a collision-limit estimate on r²SCAN-D4//PBE0-D3(BJ) gives the gas-phase reaction Hf(NMe2)4 → Hf(NMe2)3 + NMe2 (remark: not checked against measurements) a log10 of the upper limit to the high-pressure-limit rate constant (s⁻¹) at 200 °C of -20.6, a log10 of the upper limit to the high-pressure-limit rate constant (s⁻¹) at 300 °C of -13.6 and a log10 of the upper limit to the high-pressure-limit rate constant (s⁻¹) at 400 °C of -8.7. a collision-limit estimate on ωB97M-V//PBE0-D3(BJ) gives the gas-phase reaction Si(OMe)3(OPh) → Si(OMe)3 + OPh (remark: not checked against measurements) a log10 of the upper limit to the high-pressure-limit rate constant (s⁻¹) at 200 °C of -30.3, a log10 of the upper limit to the high-pressure-limit rate constant (s⁻¹) at 300 °C of -21.5 and a log10 of the upper limit to the high-pressure-limit rate constant (s⁻¹) at 400 °C of -15.3.